Calculated properties

crystal; space group; case; theory; E_vac − E_F [eV]
NiPd₂RuGe₂; P4/nmm, tetragonal; (100) face, 3.6 Å film; DFT-PBEsol; 4.82